DFT results

crystal & symmetry & expt. & method & bulk modulus B [GPa] \\
\hline
Mg2CuCd & Fm-3m & - & LDA & 71 \\
YSc2InN4 & I-4m2 & - & PET-OMat-S (machine-learned potential) & 167 \\
boron phosphide (BP) & P-6m2 & BP (F-43m): bulk modulus = 173 GPa & r2SCAN+rVV10 & 71 \\
Co2Pt3Si10 & I4/mmm & - & SevenNet-l3i5 (machine-learned potential) & 151 \\
niobium metal (Nb) & Im-3m & bulk modulus = 170.3 GPa (bcc) & r2SCAN & 175 \\
Pb2Sn2S3Te & Pmmm & - & PET-OMat-S (machine-learned potential) & 46 \\
SiGeO4 & I-4m2 & - & rigid-ion Morse (force field) & 252 \\
Cs3Rb2Br2I3 & I4/mmm & - & PET-OMAD-S (machine-learned potential) & 10 \\
SnBi2Se4 & Cccm & - & GFN1-xTB (tight binding) & 80 \\
BeHg2S2Se & P3m1 & - & MACE-MPA-0 (machine-learned potential) & 52 \\
Sc3Y2N5 & I4/mmm & - & PET-OMAD-S (machine-learned potential) & 180 \\
titanium mononitride (TiN) & P63/mmc & TiN (rock salt (B1), Fm-3m): bulk modulus = 288 GPa & PBEsol & 294 \\